Calculations on an In atom (bonded to 5 O; 3.70 Å from the defect) at an O vacancy (charge +2; the missing O was bonded to 3 In; nearest metals In at 2.3 Å, In at 2.4 Å, In at 2.4 Å, In at 3.2 Å and In at 3.5 Å) in a-InZnO (In:Zn = 5:1) with LAK on r2SCAN geometries (remark: such values missed their lab check, which had only other elements; a learned potential made the glass) yield a ¹¹⁵In NQCC (C_Q) of 203 MHz.

With r2SCAN meta-GGA, we obtain for an In atom (bonded to 5 O; 3.70 Å from the defect) at interstitial H (charge -1; as a hydroxyl; nearest metals Ga at 2.5 Å, In at 2.6 Å, In at 2.7 Å, Ga at 2.8 Å and In at 3.5 Å) in amorphous In-Ga oxide (In:Ga = 2:1) (remark: such values missed their lab check, which had only other elements; a learned potential made the glass; it may ionize in a larger cell; metals trap two of the electrons, and in HSE06 such forms are almost never as stable as charge +1) a ¹¹⁵In NQCC (C_Q) of -365 MHz and an asymmetry parameter of the nuclear quadrupole interaction of 0.78.

Calculations on an In atom (bonded to 5 O; to 6 O without the defect; 3.57 Å from the defect) at interstitial H (charge -1; as H on metal; nearest metals Zn at 1.6 Å, Zn at 1.7 Å, Zn at 3.2 Å, Zn at 3.2 Å and Zn at 3.2 Å) in a-InZnO (In:Zn = 1:2) with HSE06 on r2SCAN geometries (remark: such values missed their lab check, which had only other elements; a learned potential made the glass; usually not the lowest form at this charge; the sign means little, as η is near 1) yield a ¹¹⁵In NQCC (C_Q) of -226 MHz.

With LAK on r2SCAN geometries, we obtain for an In atom (bonded to 6 O at 2.10 to 2.48 Å) in a-In–Ga–Zn–O with cation ratio In:Ga:Zn = 5:1:3 (quenched, defect-free, sample ID 6) (remark: such values missed their lab check, which had only other elements; a learned potential made the glass) a ¹¹⁵In NQCC (C_Q) of -127 MHz.